diamond cubic Si in Fd-3m, chromium–zinc defect pair (Cr_i–Zn_Si), charge +1, spin 3/2, about C3v symmetry, nucleus: Cr with 1 Zn at 2.45 Å and 9 Si at 2.57 to 2.87 Å, part of the defect and with the most spin by PBEsol on HSE06 geometries (remark: not checked against measurements; may be spin-contaminated) → eQV_zz/h at the ⁵³Cr nucleus 4.11 MHz
m-ZrO2, chromium replacing zirconium (CrZr), charge -2, spin 2, about C1 symmetry, nucleus: Cr with 4 O at 1.98 to 2.12 Å, part of the defect and with the most spin by DD-PBE0 on HSE06 geometries (remark: not checked against measurements) → eQV_zz/h at the ⁵³Cr nucleus -9.26 MHz